Within r2SCAN, Mg2Rh3Zn [Cmmm] (remark: metallic, and in good metals electrons carry most of the heat) is found to have a bulk over shear modulus of 2.06, a longitudinal sound speed of 5.41 km/s, a transverse sound speed of 2.93 km/s, a mean sound speed of 3.27 km/s, a Debye temperature of 403 K and a minimum lattice thermal conductivity of 1.1 W/(m K). monoclinic Ca2RhSn2 [C2/m, #12] was studied in r2SCAN (remark: metallic, and in good metals electrons carry most of the heat), where its bulk over shear modulus equals 2.32, its longitudinal sound speed equals 4.11 km/s, its transverse sound speed equals 2.15 km/s, its mean sound speed equals 2.40 km/s, its Debye temperature equals 243 K and its minimum lattice thermal conductivity equals 0.54 W/(m K). Within r2SCAN, Sr2Ca3Ga2 [C2/m] (remark: metallic, and in good metals electrons carry most of the heat) is found to have a bulk over shear modulus of 1.78, a longitudinal sound speed of 3.69 km/s, a transverse sound speed of 2.09 km/s, a mean sound speed of 2.33 km/s, a Debye temperature of 210 K and a minimum lattice thermal conductivity of 0.40 W/(m K). Within r2SCAN, tetragonal ScMnNiGe2 [I-4m2, #119] (remark: metallic, and in good metals electrons carry most of the heat) is found to have a bulk over shear modulus of 2.28, a longitudinal sound speed of 5.33 km/s, a transverse sound speed of 2.80 km/s, a mean sound speed of 3.14 km/s, a Debye temperature of 372 K and a minimum lattice thermal conductivity of 0.97 W/(m K). Within r2SCAN, tetragonal SrZn2AlSn [I4mm, #107] (remark: metallic, and in good metals electrons carry most of the heat) is found to have a bulk over shear modulus of 1.86, a longitudinal sound speed of 4.19 km/s, a transverse sound speed of 2.34 km/s, a mean sound speed of 2.61 km/s, a Debye temperature of 275 K and a minimum lattice thermal conductivity of 0.62 W/(m K). orthorhombic Er3Ru4Si12 [Cmce, #64] was studied in r2SCAN (remark: metallic, and in good metals electrons carry most of the heat), where its bulk over shear modulus equals 1.53, its longitudinal sound speed equals 6.58 km/s, its transverse sound speed equals 3.89 km/s, its mean sound speed equals 4.31 km/s, its Debye temperature equals 511 K and its minimum lattice thermal conductivity equals 1.3 W/(m K). Within r2SCAN, monoclinic CrFe3P4 [Pm, #6] (remark: metallic, and in good metals electrons carry most of the heat) is found to have a bulk over shear modulus of 1.22, a longitudinal sound speed of 7.42 km/s, a transverse sound speed of 4.64 km/s, a mean sound speed of 5.12 km/s, a Debye temperature of 671 K and a minimum lattice thermal conductivity of 1.8 W/(m K). Within r2SCAN, MgRhBi2 [P-3m1] (remark: metallic, and in good metals electrons carry most of the heat) is found to have a bulk over shear modulus of 2.73, a longitudinal sound speed of 3.29 km/s, a transverse sound speed of 1.63 km/s, a mean sound speed of 1.83 km/s, a Debye temperature of 189 K and a minimum lattice thermal conductivity of 0.44 W/(m K).